amorphous In-Ga-Zn oxide (In:Ga:Zn = 2:3:1), random O atom, defect-free; r2SCAN with half a core hole (remark: such values missed their lab check; a learned potential made the glass); site-averaged O K-edge NEXAFS centroid for the 3 atoms with a first coordination shell of 2 Ga and 2 Zn (528–548 eV window, 1 eV broadening, calibrated to the experimental peak position of ZnO) 539.29 eV; O K-edge NEXAFS centroid position (528 to 548 eV, broadened by 1 eV, energy axis calibrated on the experimental ZnO peak, mean of the 4 absorbing sites with a first coordination shell of 3 Ga) 539.31 eV; site-averaged O K-edge NEXAFS centroid for the 9 atoms with a first coordination shell of 2 In and 1 Ga (528–548 eV window, 1 eV broadening, calibrated to the experimental peak position of ZnO) 538.80 eV; site-averaged O K-edge NEXAFS centroid for the 3 atoms with a first coordination shell of 2 In and 2 Ga (528–548 eV window, 1 eV broadening, calibrated to the experimental peak position of ZnO) 538.88 eV; O K-edge XAS centroid (528–548 eV, 1 eV broadening, calibrated to the measured ZnO peak, averaged over the 6 O sites bonded to 2 In, 1 Ga and 1 Zn) 538.72 eV; site-averaged O K-edge NEXAFS centroid for the 13 atoms with a first coordination shell of 1 In and 2 Ga (528–548 eV window, 1 eV broadening, calibrated to the experimental peak position of ZnO) 538.97 eV
amorphous mixed oxide of indium, gallium and zinc in the atomic proportions 5:1:6, O atom (of those within 4 Å) whose 1s level changes most at an O vacancy (charge +2); LAK with a full core hole on r2SCAN geometries (remark: such values missed their lab check; a learned potential made the glass; some sites aren't minima in HSE06; some sites include a lasting rearrangement of the glass); site-averaged O K-edge NEXAFS centroid for the 3 atoms with a first coordination shell of 2 In and 1 Zn (528–548 eV window, 1 eV broadening, calibrated to the experimental peak position of ZnO) 538.34 eV; O K-edge NEXAFS centroid position (528 to 548 eV, broadened by 1 eV, energy axis calibrated on the experimental ZnO peak, mean of the 3 absorbing sites with a first coordination shell of 4 In) 537.96 eV; O K-edge XAS centroid (528–548 eV, 1 eV broadening, calibrated to the measured ZnO peak, averaged over the 5 O sites bonded to 1 In, 1 Ga and 2 Zn) 538.42 eV; site-averaged O K-edge NEXAFS centroid for the 5 atoms with a first coordination shell of 1 In and 3 Zn (528–548 eV window, 1 eV broadening, calibrated to the experimental peak position of ZnO) 538.45 eV; mean change in the oxygen K-edge X-ray absorption onset energy of the same atom on introducing the defect (28 sites) -0.36 eV; O K-edge absorption onset shift relative to the same atom without the defect, minimum over 28 sites -1.34 eV
amorphous InGaZnO4 of low density (5.53 g/cm³), hydroxyl's O at interstitial H (charge +1); r2SCAN with a full core hole (remark: such values missed their lab check; a learned potential made the glass; some sites aren't minima in HSE06; some sites include a lasting rearrangement of the glass); site-averaged O K-edge NEXAFS centroid for the 4 atoms with a first coordination shell of 1 In and 1 Ga (528–548 eV window, 1 eV broadening, calibrated to the experimental peak position of ZnO) 539.45 eV; O K-edge XAS centroid (528–548 eV, 1 eV broadening, calibrated to the measured ZnO peak, averaged over the 3 O sites bonded to 1 In, 1 Ga and 1 Zn) 539.57 eV; mean change in the oxygen K-edge X-ray absorption onset energy of the same atom on introducing the defect (37 sites) 1.76 eV; O K-edge absorption onset shift relative to the same atom without the defect, minimum over 37 sites 1.02 eV; displacement of the oxygen K-edge absorption threshold energy from the same atom's defect-free value, maximum over 37 sites 2.71 eV; 1σ(ΔE_onset) for O K-edge absorption over 37 sites 0.37 eV
non-crystalline In-Ga oxide of metal composition In:Ga = 1:5, random O atom, in the absence of defects; r2SCAN with a full core hole (remark: such values missed their lab check; a learned potential made the glass); normalized first moment of the O K-edge absorption spectrum over 528–548 eV (1 eV broadening, calibrated to the measured ZnO peak, 64-site average) 538.84 eV; O K-edge XANES centroid energy (min. of 64 sites, range 528–548 eV, broadening 1 eV, calibrated to the expt. ZnO peak) 538.27 eV; spectral centre of mass of the O K-edge absorption (528 to 548 eV, 1 eV smearing, calibrated using the measured peak of ZnO, maximum among 64 sites) 539.71 eV; 1σ spread of the O K-edge absorption centroid over 64 sites 0.27 eV; O K-edge NEXAFS centroid position (528 to 548 eV, broadened by 1 eV, energy axis calibrated on the experimental ZnO peak, mean of the 37 absorbing sites with a first coordination shell of 3 Ga) 538.95 eV; site-averaged O K-edge NEXAFS centroid for the 21 atoms with a first coordination shell of 1 In and 2 Ga (528–548 eV window, 1 eV broadening, calibrated to the experimental peak position of ZnO) 538.67 eV
amorphous Ga-Zn oxide (Ga:Zn = 1:5), random O atom, defect-free; r2SCAN with half a core hole (remark: such values missed their lab check; a learned potential made the glass); site-averaged O K-edge NEXAFS centroid for the 3 atoms with a first coordination shell of 2 Ga and 1 Zn (528–548 eV window, 1 eV broadening, calibrated to the experimental peak position of ZnO) 539.32 eV; site-averaged O K-edge NEXAFS centroid for the 6 atoms with a first coordination shell of 1 Ga and 2 Zn (528–548 eV window, 1 eV broadening, calibrated to the experimental peak position of ZnO) 539.04 eV; site-averaged O K-edge NEXAFS centroid for the 22 atoms with a first coordination shell of 1 Ga and 3 Zn (528–548 eV window, 1 eV broadening, calibrated to the experimental peak position of ZnO) 538.95 eV; O K-edge NEXAFS centroid position (528 to 548 eV, broadened by 1 eV, energy axis calibrated on the experimental ZnO peak, mean of the 24 absorbing sites with a first coordination shell of 4 Zn) 538.80 eV
non-crystalline Ga-Zn oxide of metal composition Ga:Zn = 5:1, random O atom, in the absence of defects; r2SCAN with half a core hole (remark: such values missed their lab check; a learned potential made the glass); O K-edge NEXAFS centroid position (528 to 548 eV, broadened by 1 eV, energy axis calibrated on the experimental ZnO peak, mean of the 26 absorbing sites with a first coordination shell of 3 Ga) 539.39 eV; site-averaged O K-edge NEXAFS centroid for the 6 atoms with a first coordination shell of 3 Ga and 1 Zn (528–548 eV window, 1 eV broadening, calibrated to the experimental peak position of ZnO) 539.43 eV
amorphous In-Zn oxide (In:Zn = 1:5), random O atom, defect-free; r2SCAN with half a core hole (remark: such values missed their lab check; a learned potential made the glass); site-averaged O K-edge NEXAFS centroid for the 6 atoms with a first coordination shell of 2 In and 2 Zn (528–548 eV window, 1 eV broadening, calibrated to the experimental peak position of ZnO) 538.72 eV; site-averaged O K-edge NEXAFS centroid for the 4 atoms with a first coordination shell of 1 In and 2 Zn (528–548 eV window, 1 eV broadening, calibrated to the experimental peak position of ZnO) 538.46 eV; site-averaged O K-edge NEXAFS centroid for the 20 atoms with a first coordination shell of 1 In and 3 Zn (528–548 eV window, 1 eV broadening, calibrated to the experimental peak position of ZnO) 538.82 eV; O K-edge NEXAFS centroid position (528 to 548 eV, broadened by 1 eV, energy axis calibrated on the experimental ZnO peak, mean of the 16 absorbing sites with a first coordination shell of 4 Zn) 538.80 eV
amorphous mixed oxide of indium, gallium and zinc in the atomic proportions 1:4:1, O atom (of those within 4 Å) whose 1s level changes most at an O vacancy (charge +2); LAK with a full core hole on r2SCAN geometries (remark: such values missed their lab check; a learned potential made the glass; most sites include a lasting rearrangement of the glass); spectral centre of mass of the O K-edge absorption (528 to 548 eV, 1 eV smearing, calibrated using the measured peak of ZnO, maximum among 34 sites) 539.21 eV; 1σ spread of the O K-edge absorption centroid over 34 sites 0.30 eV; site-averaged O K-edge NEXAFS centroid for the 4 atoms with a first coordination shell of 2 Ga and 1 Zn (528–548 eV window, 1 eV broadening, calibrated to the experimental peak position of ZnO) 538.67 eV; O K-edge NEXAFS centroid position (528 to 548 eV, broadened by 1 eV, energy axis calibrated on the experimental ZnO peak, mean of the 11 absorbing sites with a first coordination shell of 3 Ga) 538.75 eV; site-averaged O K-edge NEXAFS centroid for the 3 atoms with a first coordination shell of 1 Ga and 2 Zn (528–548 eV window, 1 eV broadening, calibrated to the experimental peak position of ZnO) 538.60 eV; site-averaged O K-edge NEXAFS centroid for the 3 atoms with a first coordination shell of 2 In and 2 Ga (528–548 eV window, 1 eV broadening, calibrated to the experimental peak position of ZnO) 538.48 eV
non-crystalline Ga-Zn oxide of metal composition Ga:Zn = 2:1, hydroxyl's O at interstitial H (charge +1); LAK with a full core hole on r2SCAN geometries (remark: such values missed their lab check; a learned potential made the glass; some sites include a lasting rearrangement of the glass); site-averaged O K-edge NEXAFS centroid for the 10 atoms with a first coordination shell of 1 Ga and 1 Zn (528–548 eV window, 1 eV broadening, calibrated to the experimental peak position of ZnO) 539.68 eV; site-averaged O K-edge NEXAFS centroid for the 8 atoms with a first coordination shell of 1 Ga and 2 Zn (528–548 eV window, 1 eV broadening, calibrated to the experimental peak position of ZnO) 539.42 eV; mean change in the oxygen K-edge X-ray absorption onset energy of the same atom on introducing the defect (32 sites) 1.76 eV; O K-edge absorption onset shift relative to the same atom without the defect, minimum over 32 sites 0.92 eV; displacement of the oxygen K-edge absorption threshold energy from the same atom's defect-free value, maximum over 32 sites 2.58 eV; 1σ(ΔE_onset) for O K-edge absorption over 32 sites 0.44 eV
amorphous mixed oxide of indium, gallium and zinc in the atomic proportions 2:1:1, random O atom, in the absence of defects; r2SCAN with a full core hole (remark: such values missed their lab check; a learned potential made the glass); O K-edge XAS centroid (528–548 eV, 1 eV broadening, calibrated to the measured ZnO peak, averaged over the 8 O sites bonded to 2 In, 1 Ga and 1 Zn) 538.54 eV; O K-edge NEXAFS centroid position (528 to 548 eV, broadened by 1 eV, energy axis calibrated on the experimental ZnO peak, mean of the 6 absorbing sites with a first coordination shell of 3 In) 538.21 eV; site-averaged O K-edge NEXAFS centroid for the 7 atoms with a first coordination shell of 3 In and 1 Ga (528–548 eV window, 1 eV broadening, calibrated to the experimental peak position of ZnO) 538.39 eV; site-averaged O K-edge NEXAFS centroid for the 7 atoms with a first coordination shell of 3 In and 1 Zn (528–548 eV window, 1 eV broadening, calibrated to the experimental peak position of ZnO) 538.26 eV; O K-edge NEXAFS centroid position (528 to 548 eV, broadened by 1 eV, energy axis calibrated on the experimental ZnO peak, mean of the 7 absorbing sites with a first coordination shell of 4 In) 538.22 eV; site-averaged O K-edge NEXAFS centroid for the 6 atoms with a first coordination shell of 1 In and 2 Ga (528–548 eV window, 1 eV broadening, calibrated to the experimental peak position of ZnO) 538.59 eV
non-crystalline In-Ga oxide of metal composition In:Ga = 1:1, O atom (of those within 4 Å) whose 1s level changes most at an O vacancy (charge +2); r2SCAN with a full core hole (remark: such values missed their lab check; a learned potential made the glass; some sites aren't minima in HSE06; some sites include a lasting rearrangement of the glass); O K-edge NEXAFS centroid position (528 to 548 eV, broadened by 1 eV, energy axis calibrated on the experimental ZnO peak, mean of the 3 absorbing sites with a first coordination shell of 4 In) 538.22 eV; site-averaged O K-edge NEXAFS centroid for the 9 atoms with a first coordination shell of 1 In and 2 Ga (528–548 eV window, 1 eV broadening, calibrated to the experimental peak position of ZnO) 538.80 eV; mean change in the oxygen K-edge X-ray absorption onset energy of the same atom on introducing the defect (38 sites) -0.01 eV; O K-edge absorption onset shift relative to the same atom without the defect, minimum over 38 sites -1.07 eV; displacement of the oxygen K-edge absorption threshold energy from the same atom's defect-free value, maximum over 38 sites 0.68 eV; 1σ(ΔE_onset) for O K-edge absorption over 38 sites 0.45 eV
amorphous mixed oxide of indium, gallium and zinc in the atomic proportions 1:1:4, hydroxyl's O at interstitial H (charge +1); LAK with a full core hole on r2SCAN geometries (remark: such values missed their lab check; a learned potential made the glass; most sites include a lasting rearrangement of the glass); site-averaged O K-edge NEXAFS centroid for the 6 atoms with a first coordination shell of 1 In and 2 Zn (528–548 eV window, 1 eV broadening, calibrated to the experimental peak position of ZnO) 539.53 eV; O K-edge NEXAFS centroid position (528 to 548 eV, broadened by 1 eV, energy axis calibrated on the experimental ZnO peak, mean of the 5 absorbing sites with a first coordination shell of 3 Zn) 539.40 eV; mean change in the oxygen K-edge X-ray absorption onset energy of the same atom on introducing the defect (23 sites) 1.85 eV; O K-edge absorption onset shift relative to the same atom without the defect, minimum over 23 sites 1.25 eV; displacement of the oxygen K-edge absorption threshold energy from the same atom's defect-free value, maximum over 23 sites 2.50 eV; 1σ(ΔE_onset) for O K-edge absorption over 23 sites 0.27 eV